Simulation summary

Crystal, Case, Method, Remark, "ΔE_ads, reactive, from the gas phase (exothermic < 0) [eV]"
"HNMe2 adsorbed on chlorinated α-Al2O3(0001), with 5.1 terminal Cl and 5.1 bridging OH per nm²", "coverage 0.73 per nm², reacted: C2H8N (with H from the surface, unbound)", RPBE-D3//r2SCAN+rVV10, not checked against measurements; other products may be lower, -1.96
F2 on pristine rutile-type SnO2(110), "coverage 0.78 per nm², reacted: split into 2 × F (on Sn), 1 F-F bond opened", ωB97M-V//r2SCAN+rVV10, not checked against measurements; depends on the slab's thickness, -4.39
"GaMe3 adsorbed on bare Si(111), with adatoms and rest atoms (2×2)", "coverage 0.65 per nm², reacted: split into GaC2H6 (on Si) and CH3 (on Si), 1 Ga-C bond opened", r2SCAN+rVV10, this method missed its lab check; other products may be lower, -2.53
SiH2(NHtBu)2 adsorbed on bare β-Si3N4(0001), "coverage 0.67 per nm², reacted: split into SiC8H19N2 (on N and Si), H (on Si) and 2 × H (on N), 1 Si-H and 2 N-H bonds opened", r2SCAN+rVV10, "not checked against measurements; the surface is metastable, as it has a lower form; other products may be lower", -6.91
adsorbed GeCl4 on a bare monoclinic ZrO2 (-111) surface, "coverage 0.75 per nm², reacted: split into GeCl3 (on O and Zr) and Cl (on Zr), 1 Ge-Cl bond opened", rev-vdW-DF2//r2SCAN+rVV10, not checked against measurements; other products may be lower, -2.06
ethanethiol/Nb(110) adsorption system with a bare substrate surface, "coverage 0.81 per nm², reacted: split into C2H5S (on Nb) and H (on Nb), 1 S-H bond opened", rev-vdW-DF2, the same calculation in r2SCAN+rVV10 missed its lab check; other products may be lower, -3.84
"F2 on the OH/H-terminated Si0.5Ge0.5(100) surface (OH on each dimer's Si, H on its Ge, on alternate sides of the row)", "coverage 0.82 per nm², reacted: split into 2 × F (on Si), 1 F-F bond opened", ωB97M-V//r2SCAN+rVV10, not checked against measurements; one random arrangement of the alloy, -8.33
"O3 adsorbed on GaN(0001), with H on three in four of the top Ga atoms", "coverage 0.95 per nm², reacted: split into O2H (with H from the surface, on Ga) and OH (with H from the surface, on Ga), 1 O-O bond opened", RPBE-D3//r2SCAN+rVV10, not checked against measurements; the slab has an unscreened polarization field; other products may be lower, -6.28
XeF2 adsorbed at the a-HfO2 surface with an F density of 6.7 per nm², "coverage 0.84 per nm², reacted: split into Xe (unbound) and 2 × F (on Hf), 2 Xe-F bonds opened", HSE06-D3//r2SCAN+rVV10, "not checked against measurements; one small patch, and a learned potential made the glass; the surface is metastable, as it has a lower form; other products may be lower", -2.48
"SiMe3Cl adsorbed on fluorinated bixbyite In2O3(111), with 10.1 F per nm²", "coverage 0.56 per nm², reacted: split into SiC3H9 (on F) and Cl (on In), 1 Si-Cl bond opened", HSE06-D3//r2SCAN+rVV10, not checked against measurements; one of several forms of this termination; other products may be lower, -1.93
BCl3 on GaAs(110) where each outermost Ga holds one OH and each outermost As holds one H, "coverage 0.74 per nm², reacted: split into BOHCl2 (with OH from the surface, unbound) and Cl (on Ga), 1 B-Cl bond opened", RPBE-D3//r2SCAN+rVV10, "not checked against measurements; the surface is metastable, as it has a lower form; other products may be lower", -2.13
MeOH adsorbed on bare anatase TiO2(001), "coverage 0.78 per nm², reacted: split into CH3O (on Ti) and H (on O), 1 O-H bond opened", HSE06-D3//r2SCAN+rVV10, "the real surface's reconstruction is left out; the surface is metastable, as it has a lower form; other products may be lower", -2.41
"Ti(OiPr)4 adsorbed on Ge(100)-(2×1), with one OH and one H on each dimer, and every OH on the same side of the row", "coverage 0.39 per nm², reacted: TiC12H29O5 (with OH from the surface, on Ge)", HSE06-D3//r2SCAN+rVV10, not checked against measurements; other products may be lower, -1.29
Ru(EtCp)2/Ru(0001) (clean surface), "coverage 0.99 per nm², reacted: its Ru on 3 Ru, 4 of its C on 1 Ru, 1 of its H on 1 Ru, rearranged, and in the adsorbate 4 Ru-C and 1 C-H bonds opened and 1 Ru-H bond formed", vdW-DF2, the same calculation in r2SCAN+rVV10 missed its lab check; other products may be lower, -1.98
"MoF6 adsorbed on hydroxylated wurtzite ZnO(10-10), with 3.0 terminal OH, 3.0 bridging OH and 3.0 H2O per nm²", "coverage 0.75 per nm², reacted: MoOF6 (with O from the surface, on Zn)", HSE06-D3//r2SCAN+rVV10, not checked against measurements; other products may be lower, -2.29
Si2Cl6 on hydroxylated β-Ga2O3(010) with 5.8 nm⁻² terminal and 5.8 nm⁻² bridging OH, "coverage 0.73 per nm², reacted: split into Si2Cl5 (on O) and Cl (on Ga), 1 Si-Cl bond opened", rev-vdW-DF2//r2SCAN+rVV10, not checked against measurements; other products may be lower, -1.68
"acetic acid adsorbed on bare tetragonal SrTiO3(001), TiO2-ended", "coverage 0.83 per nm², reacted: split into C2H3O2 (on Ti) and H (on O), 1 O-H bond opened", r2SCAN+rVV10, the real surface's reconstruction is left out; other products may be lower, -2.35